DFT results

| Compound | Symmetry | System | Method | Remark | Substitution energy [eV] |
|---|---|---|---|---|---|
| cubic SrTiO3 | Pm-3m | As substituting for O, 1 in 24 | MACE-MPA-0 (machine-learned potential) | doubtful: the cell's symmetry or starting geometry may have kept it from a lower structure | 8.59 |